{"formula": "CaAg2In", "sg": "P4/mmm", "xc": "r2SCAN", "formation energy [eV per atom]": -0.2}
{"formula": "MoNi2", "sg": "Fd-3m", "xc": "HSE06", "remark": "doubtful: it includes the strain energy of another functional's geometry", "formation energy [eV per atom]": 0.2}
{"formula": "Ti2N2O", "sg": "Cmc21", "xc": "r²SCAN+D3(BJ)", "remark": "doubtful: it includes the strain energy of another functional's geometry", "formation energy [eV per atom]": -2.0}
{"formula": "Mg4Cd3O7", "sg": "I4/mmm", "xc": "r2SCAN", "formation energy [eV per atom]": -2.2}
{"formula": "HfNb2N", "sg": "P4/nmm", "xc": "LDA", "formation energy [eV per atom]": -1.0}
{"formula": "Pt4AgTiCu4", "sg": "Pmmm", "xc": "PBEsol", "formation energy [eV per atom]": -0.3}
{"formula": "RbCsCd2As2", "sg": "P-3m1", "xc": "PBEsol", "formation energy [eV per atom]": -0.4}
{"formula": "potassium hexafluorotantalate(V) (KTaF6)", "sg": "R-3m", "xc": "rSCAN", "remark": "doubtful: it includes the strain energy of another functional's geometry", "formation energy [eV per atom]": -3.5}
{"formula": "Mg3AlGaO6", "sg": "R3m", "xc": "PBEsol", "formation energy [eV per atom]": -2.5}
{"formula": "CuPO2", "sg": "I-42d", "xc": "MS0", "formation energy [eV per atom]": -0.3}
{"formula": "SnGe6S3Te4", "sg": "Cm", "xc": "SCAN+rVV10", "remark": "doubtful: it includes the strain energy of another functional's geometry", "formation energy [eV per atom]": -0.1}
{"formula": "InGa2Al2P5", "sg": "I-4m2", "xc": "vdW-DF-C09", "remark": "doubtful: it includes the strain energy of another functional's geometry", "formation energy [eV per atom]": -0.4}
{"formula": "In2AlBP4", "sg": "Amm2", "xc": "HSE06", "remark": "doubtful: it includes the strain energy of another functional's geometry", "formation energy [eV per atom]": -0.2}
{"formula": "Al5P3BiSb", "sg": "R3m", "xc": "SevenNet-0 (machine-learned potential)", "formation energy [eV per atom]": -0.3}
{"formula": "Zr4GaSi", "sg": "I422", "xc": "LDA", "remark": "doubtful: it includes the strain energy of another functional's geometry", "formation energy [eV per atom]": -0.7}
{"formula": "Hf2VPt", "sg": "Fm-3m", "xc": "rMS-RPBEl", "formation energy [eV per atom]": -0.5}